formula & system & theory & remark & minimum H ion energy to give the threshold recoil (for any lasting damage) [eV] & minimum He ion energy to give the threshold recoil (for any lasting damage) [eV] & minimum B ion energy to give the threshold recoil (for any lasting damage) [eV] & minimum F ion energy to give the threshold recoil (for any lasting damage) [eV] & minimum Ar ion energy to give the threshold recoil (for any lasting damage) [eV] & minimum As ion energy to give the threshold recoil (for any lasting damage) [eV] \\
\hline
MoS₂ & S PKA, 2H phase, PKA bonded to 3 Mo atoms, 150-atom cell at 0 K, r2SCAN+rVV10 lattice constants, PKA launched ~3° off [101̄0] and 65° from the vector to a bonded neighbour, aimed 1.4 Å wide of the Mo atom 3.7 Å in front & r2SCAN molecular dynamics & not checked against measurements; from the kinematics of one head-on collision with a free atom & 127 & 38.0 & 19.9 & 16.1 & 15.2 & 17.9 \\